adsorbed Al(CH₃) on Rh(100); RPBE//rev-vdW-DF2 (remark: the same calculation in rev-vdW-DF2 missed its lab check); formation energy E_f with respect to solid aluminum and gaseous CH₄ and H₂ -1.30 eV
atomic H adsorbed on Ru(0001) precovered with 1.9 cod per nm², 1.59 nm² cell, cod: 1,5-cyclooctadiene; r2SCAN+rVV10//rev-vdW-DF2 (remark: the same calculation in rev-vdW-DF2 missed its lab check on clean surfaces); formation energy relative to H₂(g) -0.57 eV
single oxygen vacancy near the interface between (100)-oriented orthorhombic Hf₀.₅Zr₀.₅O₂ and the amorphous Al₂O₃ beneath it, 3.9 Å into the amorphous Al2O3 from interface 2, at a site bonded to 3 Al, Fermi level at the VBM of orthorhombic Hf0.5Zr0.5O2, against O2 molecules; HISS (remark: one site in one model; a nearby site is lower; a lower state of another sort isn't counted; includes a wider rearrangement of the stack; not converged with the cell's size; a lower structure may be missing; not checked against measurements); formation energy of the defect with charge q = +2 -3.20 eV
interstitial O near the SiO₂/Si(110) interface, 0.9 Å into the amorphous SiO2 from interface 2, bonded to 2 Si at charge 0, Fermi level at the VBM of Si, against O2 molecules; HISS (remark: one site in one model; the defect moves or rebonds away from this site; not checked against measurements); formation energy of the defect with charge q = 0 -3.97 eV
EtCp adsorbed on Al/Ru-terminated RuAl(110); optB88-vdW//rev-vdW-DF2 (remark: the same calculation in rev-vdW-DF2 missed its lab check); formation energy referenced to gas-phase CH₄ and H₂ 5.33 eV
CHOH on CO/Mo(110) at a precoverage of 7.1 CO/nm², 1.12 nm² cell; optB88-vdW//rev-vdW-DF2 (remark: the same calculation in rev-vdW-DF2 missed its lab check on clean surfaces); formation energy taking CH₄(g), H₂O(g) and H₂(g) as reference states 1.10 eV
substitutional hafnium (Hf_Ga) near the interface in an amorphous HfO₂-on-InGa₃Zn₂O₈ stack, both layers amorphous, 3.8 Å into the amorphous InGa3Zn2O8 from interface 1, at a site bonded to 5 O, Fermi level at the VBM of amorphous InGa3Zn2O8, against hcp Hf and α-Ga; HISS (remark: one site in one model; a hybrid's energy for a metal is a doubtful reference; not checked against measurements); formation energy of the defect with charge q = +1 -8.29 eV
V_O near the a-ZrO₂/a-Al₂O₃ interface, 2.0 Å into the amorphous ZrO2 from interface 1, at a site bonded to 3 Zr, Fermi level at the VBM of amorphous ZrO2, against O2 molecules; HISS (remark: one site in one model; not converged with the cell's size; not checked against measurements); formation energy of the defect with charge q = -1 11.94 eV; formation energy of the defect with charge q = -2 17.43 eV
Ni(CH2CHCH2)Cp adsorbed on Ni/Si-terminated NiSi(010) (axes b < a < c); r2SCAN+rVV10//rev-vdW-DF2 (remark: the same calculation in rev-vdW-DF2 missed its lab check); ΔE_f (ref. gaseous Ni(C3H5)(C5H5)) -3.09 eV
incoming B atom adsorbed on Ir(211) with 3.7 B per nm² already on the surface, 1.09 nm² cell; r2SCAN+rVV10//rev-vdW-DF2 (remark: the same calculation in rev-vdW-DF2 missed its lab check on clean surfaces); formation energy referenced to gas-phase BH₃ and H₂ -1.31 eV; coverage-induced change in adsorption energy from the clean surface (positive if weaker) 1.18 eV
CHCHCCHC adsorbed on Al/Cu-terminated η2-CuAl(001) (axes b < c < a); r2SCAN+rVV10//rev-vdW-DF2 (remark: the same calculation in rev-vdW-DF2 missed its lab check); formation energy referenced to gas-phase CH₄ and H₂ 7.77 eV
an O vacancy in amorphous Sn-Zn oxide (Sn:Zn = 1:1), mean over sites, Fermi level at the conduction band minimum, against ½O2; HSE06 (relaxed in HSE06) (remark: a learned potential made the glass; not checked against measurements); formation energy at charge +2 3.23 eV